- WHfO4 (Pmn21): r²SCAN volume per atom 11.9 A^3/atom
- tetragonal MnFePd3Ni3 (P-4m2, tetragonal), +2% biaxial strain in the (001) plane: PBEsol density of states N(E) averaged over approximately E_F ± 0.2 eV 0.689 states/eV per atom, spin polarisation of the electronic states near the Fermi level -42.85 %, max. atomic spin moment m_s 3.714 μ_B, energy relative to the unstrained structure 6.814 meV per atom, ⟨σ_∥⟩ (tension positive) 4.267 GPa
- trigonal RuCoNiSi6 (P3m1, trigonal): PBE (remark: doubtful: it includes the strain energy of another functional's geometry) ΔE_f -0.31 eV atom⁻¹
- Li2HOI (Pnma): PBE+D3(BJ) (remark: doubtful: it includes the strain energy of another functional's geometry) ΔE_f -1.57 eV atom⁻¹